Calculations on Al2O3 (space group R3m) with PBEsol yield an a-axis lattice constant of 3.017 Å and a c-axis lattice parameter of 17.32 Å.